Compound  Symmetry  System  Method  Remark  Result
NiWSb2  P63/mmc  -  LDA  -  density of states within about 0.2 eV of the Fermi level 0.408 states/eV per atom
MoN  P63/mmc  +1.6% uniaxial strain along [1-100]  r2SCAN+SOC  -  density of states within about 0.2 eV of the Fermi level 0.364 states/eV per atom; energy relative to the unstrained cell 4.099 meV/atom; uniaxial stress, positive in tension 8.241 GPa
W2N  P42/mnm  -  HSE06  -  density of states within about 0.2 eV of the Fermi level 0.425 states/eV per atom
VFeCoAg  Pmmm  -  WC  doubtful  density of states within about 0.2 eV of the Fermi level 0.841 states/eV per atom; mean Fermi velocity 2.009 10⁵ m/s; spin polarisation near the Fermi level -85.32 %; largest spin moment on one atom 1.746 μB
1T-palladium diselenide  P-3m1  -  HSE06+D3(BJ)  -  density of states within about 0.2 eV of the Fermi level 0.306 states/eV per atom; mean Fermi velocity 5.950 10⁵ m/s; shear modulus (Hill average) 38.87 GPa; Young's modulus (Hill average) 101.4 GPa; elastic constant C11 180.8 GPa; elastic constant C12 69.52 GPa
CuMoF6  R-3  -  PBEsol  -  density of states within about 0.2 eV of the Fermi level 0.742 states/eV per atom; spin polarisation near the Fermi level 100 %; largest spin moment on one atom 1.131 μB
La2Ni4InSi3  P-4m2  -  HSE06  -  density of states within about 0.2 eV of the Fermi level 0.462 states/eV per atom
Ni2V2Si3Ge  P4mm  -  PBEsol  -  density of states within about 0.2 eV of the Fermi level 0.678 states/eV per atom
BaCa2Zn2Ga2  R-3m  -  r²SCAN  -  density of states within about 0.2 eV of the Fermi level 0.402 states/eV per atom
NiAs-type vanadium monosulfide  -  at p = 2.5 GPa  PBEsol  -  density of states within about 0.2 eV of the Fermi level 0.697 states/eV per atom; mean Fermi velocity 3.856 10⁵ m/s
Hf4TiMo  Amm2  at p = 8 GPa  HSE12s  -  density of states within about 0.2 eV of the Fermi level 0.779 states/eV per atom
Hf2Ti2Mn3Ir  Pmmm  -  PBEsol  -  density of states within about 0.2 eV of the Fermi level 0.799 states/eV per atom; spin polarisation near the Fermi level -39.19 %; largest spin moment on one atom 0.567 μB
NbZr2SiC4  P3m1  -  N12  -  density of states within about 0.2 eV of the Fermi level 0.374 states/eV per atom
TaNbNiAl  F-43m  -  HSE06  -  density of states within about 0.2 eV of the Fermi level 1.182 states/eV per atom; mean Fermi velocity 2.727 10⁵ m/s
Sc3CuO  Cmcm  ε = +2% along [100], all other strain components zero  PBEsol  -  density of states within about 0.2 eV of the Fermi level 0.886 states/eV per atom; energy relative to the unstrained cell 3.377 meV/atom; uniaxial stress, positive in tension 3.556 GPa
Hf5Fe  C2/m  under uniaxial strain of +0.5% in the [001] direction  r²SCAN  -  density of states within about 0.2 eV of the Fermi level 0.969 states/eV per atom
MoRh  P4/mmm  -  LDA  -  density of states within about 0.2 eV of the Fermi level 0.529 states/eV per atom; mean Fermi velocity 7.169 10⁵ m/s
NpAsTe  P4/nmm  -  r²SCAN  -  density of states within about 0.2 eV of the Fermi level 1.358 states/eV per atom; spin polarisation near the Fermi level 88.45 %; largest spin moment on one atom 3.600 μB
4H hexagonal elemental silver  -  ε = -3% along [0001], all other strain components zero  revTPSS  -  density of states within about 0.2 eV of the Fermi level 0.266 states/eV per atom; mean Fermi velocity 13.63 10⁵ m/s
CoPd4In5  P4/mmm  -  PBEsol  -  density of states within about 0.2 eV of the Fermi level 0.400 states/eV per atom; spin polarisation near the Fermi level -4.25 %; largest spin moment on one atom 0.651 μB; magnetocrystalline anisotropy (positive for an easy axis) 0.005 meV/atom; magnetocrystalline anisotropy per volume (positive for an easy axis) 0.051 MJ/m³; orbital moment of the most magnetic element 0.054 μB
La2Ru3CoGa4  P-4m2  -  PBEsol+SOC  -  density of states within about 0.2 eV of the Fermi level 0.537 states/eV per atom
Sr2Hg2InGa5  C2  -  PBEsol  -  density of states within about 0.2 eV of the Fermi level 0.315 states/eV per atom
Cr3Fe5  Cmmm  -2% biaxial strain in the (001) plane  mBEEF  doubtful  density of states within about 0.2 eV of the Fermi level 0.830 states/eV per atom; spin polarisation near the Fermi level -33.24 %; largest spin moment on one atom 2.209 μB
CsCl-type RhIn  -  under uniaxial strain of +1% in the [111] direction  HSE06  -  density of states within about 0.2 eV of the Fermi level 0.345 states/eV per atom; mean Fermi velocity 7.709 10⁵ m/s